When full-Heusler ScNi2In is calculated with DFT (r2SCAN), the mass density is 7.65 g/cc, the atomisation energy per atom is 4.39 eV/atom and the total DOS at the Fermi energy is 0.58 per eV per atom.